Computed values

The (100) surface of LaIr2Ga2 (P4/nmm) (6.4 Å film) was studied in MS-PBEl, where its density of states within about 0.2 eV of the Fermi level equals 0.588 states/eV per atom.
a TiIrGe(11-20) slab (P-6m2) (d_slab = 4.2 Å) was studied in v2-sregTM, where its density of states within about 0.2 eV of the Fermi level equals 1.015 states/eV per atom.
Within r²SCAN, a Pt3Al2(10-11) slab (P6_3/mmc) (d_slab = 8.8 Å) is found to have a density of states within about 0.2 eV of the Fermi level of 0.316 states/eV per atom.
Within HSE06, a Zr5Ga3(101) slab (I4/mcm) (d_slab = 9.5 Å) is found to have a density of states within about 0.2 eV of the Fermi level of 0.770 states/eV per atom.
Within r²SCAN, the (10-11) surface of Co4Pd (R-3m) (6.6 Å film) is found to have a density of states within about 0.2 eV of the Fermi level of 0.888 states/eV per atom, a spin polarisation near the Fermi level of -70.16 % and a largest spin moment on one atom of 2.167 μB.
Within r2SCAN+rVV10, a freestanding sheet of Zr2WTiTe8 (C2/m) (2 layers thick) is found to have a density of states within about 0.2 eV of the Fermi level of 0.577 states/eV per atom.
a ScIrBi(110) slab (F-43m) (d_slab = 9.0 Å) was studied in LDA, where its density of states within about 0.2 eV of the Fermi level equals 0.818 states/eV per atom.
Cu2SiSe3 (Imm2) was studied in r2SCAN+D3(BJ)-ATM, where its density of states within about 0.2 eV of the Fermi level equals 0.070 states/eV per atom.
a LiTiFePt(110) slab (F-43m) (d_slab = 4.2 Å) was studied in LDA (remark: doubtful), where its density of states within about 0.2 eV of the Fermi level equals 1.097 states/eV per atom, its spin polarisation near the Fermi level equals -58.39 % and its largest spin moment on one atom equals 1.984 μB.
Within PBEsol, a (101) film of Ti5Sb3 (about 7 Å thick, with Hf for the outermost Ti) is found to have a density of states within about 0.2 eV of the Fermi level of 1.052 states/eV per atom.
a Fe3Al2(010) slab (Fdd2) (d_slab = 12.3 Å) was studied in HSE06 (remark: doubtful: the cells may differ in a second way, such as a distortion that only some of them made, so their differences needn't come from the stated change), where its density of states within about 0.2 eV of the Fermi level equals 0.277 states/eV per atom, its spin polarisation near the Fermi level equals -20.47 % and its largest spin moment on one atom equals 2.916 μB.
Within HSE06, a Ti4IrAu(110) slab (P4/mmm) (d_slab = 8.6 Å) is found to have a density of states within about 0.2 eV of the Fermi level of 0.603 states/eV per atom.